{"formula": "YPt3Ni2", "sg": "P6/mmm", "case": "neutral H interstitial, 36-atom cell, from the pure elements", "xc": "vdW-DF-C09", "remark": "doubtful: it includes the strain energy of another functional's geometry", "defect formation energy [eV]": 0.28}
{"formula": "SnMoSe4", "sg": "Cm", "case": "neutral Sn vacancy, 36-atom cell, from the pure elements", "xc": "rVV10", "defect formation energy [eV]": 1.31}
{"formula": "stibnite antimony sulfide", "sg": "Pnma", "lab value": "band gap 1.62 eV", "xc": "rVV10", "calculated widest gap near the Fermi level [eV]": 1.218, "calculated gap between filled and empty levels [eV]": 1.218}
{"formula": "orthorhombic Sc3Cu", "sg": "Immm", "case": "(010)-oriented surface, slab thickness = 9.5 Å", "xc": "vdW-DF2", "density of states within about 0.2 eV of the Fermi level [states/eV per atom]": 1.940}
{"formula": "CaF2", "sg": "Fm-3m", "case": "Zr substituting for Ca, 1 in 8", "lab value": "undoped CaF2 (Fm-3m): band gap 12.0 eV (298 K)", "xc": "HSE06 hybrid DFT", "calculated widest gap near the Fermi level [eV]": 7.381, "calculated gap between filled and empty levels [eV]": 1.812, "net spin moment of the cell [μB]": 2, "largest spin moment on one atom [μB]": 1.414}
{"formula": "tavorite-type HFeSO5", "sg": "C2/c", "case": "neutral vacancy on the sulfur sublattice, 32 atoms/cell", "xc": "B1WC", "remark": "not the ground state", "calculated widest gap near the Fermi level [eV]": 0.729, "calculated gap between filled and empty levels [eV]": 0.373, "net spin moment of the cell [μB]": 18, "largest spin moment on one atom [μB]": 4.113}
{"formula": "orthorhombic Cu2CdSiS4", "sg": "Pmn2_1", "case": "antimony dopant on a silicon site, substitution level 1/4", "xc": "SevenNet-l3i5 (machine-learned potential)", "substitution energy [eV]": 1.97}
{"formula": "trigonal NaRhS2", "sg": "P-3m1", "xc": "r2SCAN meta-GGA", "volume [Å³/atom]": 17.8}
{"formula": "tetragonal LaIrAl6", "sg": "P4/mmm", "case": "zirconium dopant on a lanthanum site, substitution level 1/4", "xc": "mBEEF", "remark": "doubtful: it includes the strain energy of another functional's geometry", "substitution energy [eV]": 1.73}
{"formula": "tetragonal NpIr2Si2", "sg": "P4/nmm", "case": "zinc dopant on a silicon site (5-fold site), x_Zn = 6.25%", "xc": "DFT (PBEsol)", "remark": "not the ground state", "lattice constant a [Å]": 4.092, "lattice constant c [Å]": 9.805, "mean distance from the doped site to its 5 nearest neighbours [Å]": 2.493, "change in volume per atom [%]": 0.434}
{"formula": "monoclinic K2IrO4", "sg": "C2/m", "xc": "HSE06 hybrid DFT", "density of states within about 0.4 eV of the Fermi level [states/eV per atom]": 0.009}
{"formula": "trigonal CsRhSe2", "sg": "P-3m1", "case": "(11-20)-oriented surface, slab thickness = 11.6 Å", "xc": "r2SCAN+D3(BJ)-ATM", "surface energy [J/m2]": 0.58}
{"formula": "ilmenite CdSnO3", "sg": "R-3", "case": "Ca substituting for Cd, 1 in 8", "xc": "r2SCAN meta-GGA", "lattice constant a [Å]": 5.477, "lattice constant c [Å]": 15.07, "mean distance from the doped site to its 6 nearest neighbours [Å]": 2.353, "change in volume per atom [%]": 0.387}
{"formula": "TiMo2AlC2 MAX phase", "case": "lead dopant on a molybdenum site, substitution level 1/16", "xc": "SOGGA", "remark": "doubtful: it includes the strain energy of another functional's geometry", "substitution energy [eV]": 5.38}
{"formula": "monoclinic TiTaO4", "sg": "P2_1/c", "case": "neutral tantalum-on-titanium antisite defect, 36 atoms/cell", "xc": "HISS", "remark": "doubtful: the run may have ended in a false, metastable or unconverged electronic or spin state", "largest spin moment on one atom [μB]": 0.786}
{"formula": "RuPt5", "sg": "P4/mmm", "xc": "rev-vdW-DF2", "remark": "doubtful: it includes the strain energy of another functional's geometry", "energy of formation [eV/atom]": -0.01}
{"formula": "MnGeTe3", "sg": "R-3", "case": "sheet, 2 layers", "xc": "HSE06 hybrid DFT", "net moment [μB/atom]": 0.80}
{"formula": "HfPdNiAl", "sg": "P63mc", "xc": "r2SCAN meta-GGA", "lattice constant a [Å]": 4.160, "lattice constant c [Å]": 8.299}
{"formula": "orthorhombic MgCd2SSe2", "sg": "Imm2", "case": "(010)-oriented surface, slab thickness = 12.6 Å", "xc": "vdW-DF", "electron affinity [eV]": 4.20}
{"formula": "orthorhombic ordered Ba0.5Ca0.5Au5", "sg": "Pmmm", "case": "neutral interstitial oxygen atom, 24 atoms/cell", "xc": "rMS-RPBEl", "density of states within about 0.4 eV of the Fermi level [states/eV per atom]": 0.288}
{"formula": "AgAu3Hg4Se2S2", "sg": "P1", "xc": "r2SCANh", "calculated band gap [eV]": 1.06}
{"formula": "triclinic Bi4Sb2S2Te7", "sg": "P1", "case": "sheet, 2 layers thick", "xc": "rVV10", "remark": "doubtful", "electron affinity [eV]": 5.02}
{"formula": "pyrite-type MgSe2", "sg": "Pa-3", "case": "iodine dopant on a selenium site, substitution level 1/16", "xc": "r2SCAN meta-GGA", "substitution energy [eV]": 0.88}
{"formula": "rhombohedral lanthanum orthoferrite", "sg": "R-3c", "case": "(11-20)-oriented surface, slab thickness = 8.2 Å", "xc": "DFT (PBEsol)", "surface energy [J/m2]": 0.94}